Computed values

alpha-quartz SiO2 (P3221), As on Si's site next to B on Si's site, charge +1, spin 1/2, about C1 symmetry, nucleus: O with 1 B at 1.45 Å and 1 Si at 1.65 Å, 2.2 Å from the atom with the most spin
functional: r2SCAN on HSE06 geometries
remark: HSE06, which gave the structure, may spread the hole too far; in a test radical the isotropic part was over 25% off the all-electron value
¹⁷O isotropic hyperfine coupling constant: -46.8 MHz
b(¹⁷O) in A∥ = a + 2b: -60.8 MHz

monoclinic HfO2 (P21/c), interstitial Hf, charge +1, spin 1/2, about C1 symmetry, nucleus: O with 4 Hf at 2.11 to 2.23 Å, 2.14 Å from the atom with the most spin
functional: r2SCAN on HSE06 geometries
remark: in a test radical the isotropic part was over 25% off the all-electron value
¹⁷O isotropic hyperfine coupling constant: -4.08 MHz
b(¹⁷O) in A∥ = a + 2b: -4.43 MHz

rutile titanium(IV) oxide, Fe substitutional on Ti, charge +1, spin 3/2, about C2v symmetry, nucleus: O with 1 Fe at 1.85 Å and 2 Ti at 1.98 to 2.07 Å, 1.85 Å from the atom with the most spin, mean of 4 alike
functional: HSE06
remark: this charge is never the stable one; the ground state is unsure
¹⁷O isotropic hyperfine coupling constant: -4.81 MHz
b(¹⁷O) in A∥ = a + 2b: 5.95 MHz
¹⁷O nuclear quadrupole coupling e²Qq/h: -6.00 MHz
asymmetry parameter of the electric-field-gradient (EFG) tensor: 0.51
net unpaired spin inside the atomic Voronoi polyhedron: 0.028 electrons
integrated s spin density inside the atomic PAW sphere: 0.002 electrons

sapphire (aluminium oxide), defect pair of H at an interstitial site and a C substitutional on O, charge 0, spin 1/2, about C1 symmetry, nucleus: O with 4 Al at 1.87 to 1.99 Å, 2.7 Å from the atom with the most spin
functional: HSE06
¹⁷O isotropic hyperfine coupling constant: -22.7 MHz
b(¹⁷O) in A∥ = a + 2b: -6.41 MHz
¹⁷O nuclear quadrupole coupling e²Qq/h: 2.29 MHz
asymmetry parameter of the electric-field-gradient (EFG) tensor: 0.49
net unpaired spin inside the atomic Voronoi polyhedron: 0.037 electrons
integrated s spin density inside the atomic PAW sphere: 0.003 electrons

wurtzite ZnO (P63mc), As on O's site, charge +1, spin 1, about C1 symmetry, nucleus: O with 4 Zn at 1.94 to 2.00 Å, 3.2 Å from the atom with the most spin
functional: PBEsol on HSE06 geometries
¹⁷O isotropic hyperfine coupling constant: -10.8 MHz
b(¹⁷O) in A∥ = a + 2b: -6.18 MHz
¹⁷O nuclear quadrupole coupling e²Qq/h: -1.13 MHz
net unpaired spin inside the atomic Voronoi polyhedron: 0.081 electrons

monoclinic ZrO2 (P21/c), Fe on Zr's site, charge +2, spin 3, about C1 symmetry, nucleus: O with 1 Fe at 2.21 Å and 2 Zr at 2.25 to 2.30 Å, 2.21 Å from the atom with the most spin
functional: DD-PBE0 on HSE06 geometries
¹⁷O isotropic hyperfine coupling constant: -15.6 MHz
b(¹⁷O) in A∥ = a + 2b: -19.7 MHz
¹⁷O nuclear quadrupole coupling e²Qq/h: -14.0 MHz
net unpaired spin inside the atomic Voronoi polyhedron: 0.960 electrons

hafnon (hafnium(IV) silicate), defect pair of H at an interstitial site and a N substitutional on O, charge -1, spin 1/2, about C1 symmetry, nucleus: O with 1 Si at 1.60 Å and 2 Hf at 2.18 to 2.22 Å, 2.18 Å from the atom with the most spin
functional: DD-PBE0 on HSE06 geometries
remark: this charge is never the stable one
¹⁷O isotropic hyperfine coupling constant: 7.32 MHz
b(¹⁷O) in A∥ = a + 2b: -1.87 MHz
net unpaired spin inside the atomic Voronoi polyhedron: 0.045 electrons

InGaZnO4 (P2/m), W on In's site next to a vacancy of Ga, Ga and Zn ordered in rows, charge +1, spin 1/2, on the In site with 6 O at a mean 2.19 Å, about C1 symmetry, nucleus: O with 2 Ga at 1.90 to 1.91 Å and 1 Zn at 2.00 Å, 2.61 Å from the atom with the most spin
functional: DD-PBE0 on HSE06 geometries
remark: not fully relaxed
¹⁷O isotropic hyperfine coupling constant: -5.72 MHz
b(¹⁷O) in A∥ = a + 2b: -5.99 MHz
¹⁷O nuclear quadrupole coupling e²Qq/h: 4.91 MHz
net unpaired spin inside the atomic Voronoi polyhedron: 0.030 electrons

monoclinic gallia, defect pair of H at an interstitial site and a Fe substitutional on Ga, charge +1, spin 5/2, on the Ga site with 6 O at a mean 2.00 Å, about Cs symmetry, nucleus: O with 1 H at 1.05 Å, 2 Ga at 1.93 Å and 1 Fe at 2.16 Å, 2.16 Å from the atom with the most spin
functional: r2SCAN on HSE06 geometries
remark: in a test radical the isotropic part was over 25% off the all-electron value
¹⁷O isotropic hyperfine coupling constant: -11.2 MHz
b(¹⁷O) in A∥ = a + 2b: -2.21 MHz